{"formula": "a shorted capacitor of tetragonal (P4mm) PbTiO3 (001) between SrO-ended SrRuO3(001) electrodes", "case": "17 cation planes thick, ending in TiO2, cubic perovskite SrRuO3 strained to fit the film, abrupt single-domain model, with Hf in place of all the outermost cations at its top interface, polarized away from the top interface", "xc": "spin-polarized r2SCAN+rVV10 on geometries relaxed without spin", "remark": "the same calculation in HSE06 missed its lab check; sensitive to spin; carriers spilled into the film in r2SCAN+rVV10, so barriers and fields reflect a pinned band edge, not the interface", "EC − EF at the interface that the polarisation points away from [eV]": 0.82, "electron Schottky barrier height with polarization pointing toward the interface [eV]": -0.33, "p-type SBH (polarization away from the interface) [eV]": 1.15, "p-type Schottky barrier with polarisation pointing towards the interface [eV]": 2.30}
{"formula": "the aqueous equilibrium [WO4]²⁻ + C4H6O6 ⇌ [WO2(C4H3O6)(OH)(H2O)]²⁻", "case": "ligand, in any protonation state: L-tartrate", "xc": "PBE0-D3(BJ)/SMD//B3LYP-D4 with 12 explicit outer waters", "remark": "not checked against measurements, and ωB97M-V/SMD's mean absolute error on binding constants is 1.8 log units", "base-10 logarithm of the equilibrium constant at 25 °C": 6.2}
{"formula": "amorphous indium gallium zinc oxide with an atomic ratio of In:Ga:Zn = 2:1:2", "case": "In atom (neighbours O at 2.11, 2.19, 2.24, 2.26 and 2.27 Å; H at 1.86 Å; nearest metal In at 3.26 Å; 1.86 Å from the defect) at interstitial H (charge -1; as H on metal; nearest metals In at 1.9 Å, In at 2.0 Å, Zn at 3.1 Å, Zn at 3.3 Å and Zn at 3.5 Å)", "xc": "r2SCAN ΔSCF", "remark": "not checked against measurements; a learned potential made the glass; usually not the lowest form at this charge; includes a lasting rearrangement of the glass; without the cell's charged background, about 0.2 eV higher per unit of positive charge", "In 3d binding energy relative to the average for indium in the defect-free film [eV]": -0.07}
{"formula": "polar o-phase (Pca21) HfO2 containing uncompensated O vacancies at a site concentration of 3.12%", "case": "(001) film, ε_biaxial = 0%, Hf32O62 per cell", "xc": "LDA", "remark": "not checked against measurements", "calculated band gap (counting any defect levels) [eV]": 1.3}
{"formula": "interstitial metal atom, Rh, in a-SiN:H with hydrogen concentration of 20 at.%", "case": "net charge +1, Fermi energy at midgap, cell average over ground-state sites", "xc": "HSE06 on r2SCAN geometries", "remark": "not checked against measurements; the glass is a bond-switching model; the glass settled further in some cells", "dissolution energy with respect to a free Rh atom [eV]": -3.12}
{"formula": "sinoite (disilicon dinitride oxide)", "case": "vacancy-H pair (V_N–H_i), charge +1, spin 1/2, about C1 symmetry, nucleus: Si with 1 O at 1.60 Å and 2 N at 1.69 to 1.71 Å, with the most spin", "xc": "PBEsol on HSE06 geometries", "remark": "this charge is never the stable one; the isotropic part lacks core polarization", "Fermi-contact hyperfine coupling a for silicon-29 [MHz]": -327, "A_dip(²⁹Si) (A∥ = A_iso + 2A_dip) [MHz]": -27.1}
{"formula": "solid Ni(C10H20N3S2)2 (C10H20N3S2 has SMILES CCN(CC)C(=S)N=C([S-])N(CC)CC)", "case": "crystalline molecular solid, P-1 symmetry, primitive-cell Z = 2", "xc": "PBE0-D4//rev-vdW-DF2", "remark": "the same calculation in rev-vdW-DF2 missed its lab check on differences between like compounds", "static energy of sublimation ΔE_sub, phonons and molecular vibrations excluded [kJ mol⁻¹]": 195.3, "enthalpy of sublimation at 298 K [kJ mol⁻¹]": 192.1, "D4 dispersion contribution to the static sublimation energy [kJ mol⁻¹]": 198.9}
{"formula": "cubic zinc-blende AlN with 25% of the cations substituted by Ca and 25% by Ti", "case": "zero stress, one Al24Ca12Ti12N48 special quasirandom structure (SQS)", "xc": "HSE06 on r2SCAN+rVV10 geometries", "remark": "not checked against measurements", "energy referenced to the wurtzite polymorph [meV per formula unit]": 157.4}
{"formula": "dissociation of adsorbed CH2CH(CH2)O into adsorbed CH2CH(CH)O and H on Rh(211)", "xc": "RPBE//rev-vdW-DF2", "activation energy from the adsorbed reactant [eV]": 0.69}
{"formula": "isolated neutral V–Ga atom pair", "case": "pair energy minus the sum of the isolated-atom energies, lowest state found", "xc": "scalar-relativistic LDA", "remark": "not checked against measurements", "interaction energy at a separation of 2 Å [eV]": -1.346, "interaction energy at a separation of 2.2 Å [eV]": -2.201}
{"formula": "an isolated pair of neutral Fe and Sn atoms", "case": "lowest electronic state found, spin-unrestricted", "xc": "scalar-relativistic r2SCAN", "expectation value of S² at a separation of 0.3 Å": 1.00, "expectation value of S² at a separation of 0.35 Å": 2.01, "expectation value of S² at a separation of 0.4 Å": 2.14, "expectation value of S² at a separation of 0.45 Å": 6.01, "expectation value of S² at a separation of 0.5 Å": 2.01, "expectation value of S² at a separation of 0.6 Å": 0.00}
{"formula": "Ru(0001) (clean surface)", "case": "reaction Hf(NEtMe)4 → Hf(NEtMe)3* + NEtMe* (Hf(NEtMe)4 = tetrakis(ethylmethylamido)hafnium) at a full inhibitor layer of bis(dimethylamino)dimethylsilane (bound by SiMe2(NMe2)2 → SiC6H17N2* + ½ H2; 1.9 per nm²), 1.57 nm² surface unit cell, gas-phase pressure of 10 Pa", "xc": "transition-state theory on optB88-vdW//r2SCAN+rVV10", "remark": "not checked against measurements; a product has no bond to the surface, and might desorb; an unconfirmed saddle; other bonds change too; the inhibitors move aside, over an unknown barrier; the product can fall back, so it assumes a further step that takes 1 s; with estimated vibrations", "log10 of net reaction events per site per second at 150 °C, disregarding competing reactions": -32.1, "log10 of net reaction events per site per second at 250 °C, disregarding competing reactions": -28.4, "log10 of net reaction events per site per second at 350 °C, disregarding competing reactions": -27.0}